With DFT-PBEsol, we obtain for Pd5MgTe(1 0 0) surface [P4/mmm, #123] a surface energy per unit area of 1.41 J/m^2.

With DFT (r2SCAN), we obtain for ordered Cd0.5Zn1.5AuGaS4(0 0 1) surface [P1, #1] a surface energy per unit area of 0.33 J/m^2.

Calculations on Y3Se2S(1 0 5) surface [Immm, #71] with r2SCAN+rVV10 yield a surface energy per unit area of 0.89 J/m^2.

Calculations on ZnBaGeSe4(3 2 0) surface [Ama2, #40] with DFT (r2SCAN) (remark: perhaps lowered by a distortion) yield a surface energy per unit area of 0.43 J/m^2.

Calculations on InAu2Y2(1 0 0) surface [P4/mbm, #127] with DFT (r2SCAN) yield a surface energy per unit area of 1.20 J/m^2.

Calculations on the (132) surface of Ti5VC3 [C2/m] with DFT (r2SCAN) yield a surface energy per unit area of 2.12 J/m^2.

With DFT (r2SCAN), we obtain for Ta2AlO6(1 1 0) surface [P4_2/mnm, #136] a surface energy per unit area of 0.91 J/m^2.

With DFT (r2SCAN), we obtain for IrMgBr6(1 0 1) surface [C2, #5] a surface energy per unit area of 0.14 J/m^2.

Calculations on the (20-21) surface of GaZr3N2 [P63/mmc] with DFT (r2SCAN) yield a surface energy per unit area of 1.73 J/m^2.

Calculations on the (411) surface of Pt4Au5 [I4/mmm] with DFT (r2SCAN) yield a surface energy per unit area of 1.31 J/m^2.

With r2SCAN+rVV10, we obtain for the (213) surface of In5Bi2Te [I4/mcm] a surface energy per unit area of 0.46 J/m^2.

Calculations on the (42-1) surface of Sc5As2 [C2/c] with DFT (r2SCAN) yield a surface energy per unit area of 1.19 J/m^2.

Calculations on kesterite-type ZnCu2SiTe4(1 0 2) surface with r2SCAN+rVV10 (remark: may be polar) yield a surface energy per unit area of 0.57 J/m^2.

With DFT (r2SCAN), we obtain for the (10-1) surface of RbV3O8 [P21/m] a surface energy per unit area of 0.33 J/m^2.

Calculations on Cs2PSe5(1 1 1) surface [P-1, #2] with r2SCAN+rVV10 yield a surface energy per unit area of 0.23 J/m^2.

Calculations on Ti2HfN(1 0 0) surface [Cmmm, #65] with DFT (r2SCAN) yield a surface energy per unit area of 2.06 J/m^2.